DFT results

formula	symmetry	functional	result
tetragonal RbNaTl2Te4	I422, #97	r2SCAN+rVV10	magnetic moment 0.0 μB/atom
Li3Ga2H8(BH4)	P1	r2SCAN	magnetic moment 0.0 μB/atom
hexagonal Li3Sc2Al2B2	P-6m2, #187	PBE	calculated band gap 0.0 eV
Au4InBi	F-43m	r2SCAN	shear modulus 14 GPa; Young's modulus 39 GPa
tetragonal Ca3BN3	P4/mmm, #123	r2SCAN	calculated least direct gap 0.92 eV
monoclinic LiTeOF5	C2/m, #12	r2SCAN+D4	density 4.19 g/cm³; energy above competing phases 36 meV/atom
trigonal Mn2AsCl	P-3m1, #164	r2SCAN+U+rVV10	volume 21 Å³/atom
monoclinic Be2Al2Se5	P21, #4	HSE06	calculated band gap 3.6 eV
monoclinic Ba2V3O9·H2O	Cm, #8	r2SCAN+U	density 4.19 g/cm³; energy above competing phases 38 meV/atom
tetragonal Ca3Th2Ti2N6	I4/mmm, #139	r2SCAN	volume 18 Å³/atom
hexagonal La2PtSi3	P6/mmm, #191	r2SCAN	magnetic moment 0.0 μB/atom
cubic BAs	F-43m, #216	HSE06	formation energy -0.1 eV/atom